Calculated properties

Task: estimate the MACE-MPA-0 (machine-learned potential) result for a (10-11) slab of mu-Ta6Co7 (12.3 Å thick).
Answer: γ_surf 2.78 J m⁻²

Q: What does BLYP give for Hf substituting for Ta in TiTa2 (I4/mmm) (1 in 18)?
A: The DOS near EF (about ±0.4 eV) is 1.579 states/eV per atom.

Task: estimate the DFT-r2SCAN result for Ga4BP5 (#119).
Answer: calculated largest Eg near the Fermi energy 0.888 eV and calculated gap between the highest occupied and lowest unoccupied levels 0.888 eV

Q: What does r²SCAN+rVV10 give for a (10-10) slab of HfPdNiAl (#164) (10.8 Å thick)?
A: The DOS near EF (about ±0.2 eV) is 0.559 states/eV per atom.

Q: What does SevenNet-0 (machine-learned potential) give for ScInSe2 (#166) (remark: without LO-TO splitting)?
A: The highest phonon wavenumber at q = 0 (without LO–TO splitting) is 208 1/cm.

Q: What does PET-OMAD-S (machine-learned potential) give for a (110) slab of Ca5PdAg4 (#123) (5.1 Å thick)?
A: The γ_surf is 0.55 J m⁻².

Task: estimate the DFT-HSE06 result for Rb3CrH6 (#225).
Answer: calculated largest Eg near the Fermi energy 4.571 eV, calculated gap between the highest occupied and lowest unoccupied levels 4.571 eV and maximum local spin moment 2.997 μB

Task: estimate the DFT-HSE06 result for Pd-site Hf (Hf_Pd) (next to 9 Pd and 5 Ti) in Ti3Pd5 (#123) (1-in-20 replacement).
Answer: DOS near EF (about ±0.4 eV) 0.529 states/eV per atom

Q: What does DFT-PBEsol give for a (001) film of RhNbO4 (about 13 Å thick (on the ordered crystal's own axes), with Se for the outermost O)?
A: The nearest-neighbor distance averaged over all atoms is 2.007 Å, the z_max − z_min of the atomic positions is 13.49 Å and the substituent–host nearest-neighbor distance in the film is 2.357 Å.

Task: estimate the DFT-r2SCAN result for O-site B (B_O) (site 1 of 2) in CaNi4O8 (#166) (1-in-16 replacement).
Answer: net spin magnetization integrated over the cell 9 μB and maximum local spin moment 1.659 μB

Task: estimate the PET-OMat-S (machine-learned potential) result for Zr6MnIn2 (#189).
Answer: formation energy from the elements -0.22 eV per atom

Task: estimate the DFT-PBEsol result for InGa14Al9N15P9 (#157).
Answer: DOS near EF (about ±0.4 eV) 0.083 states/eV per atom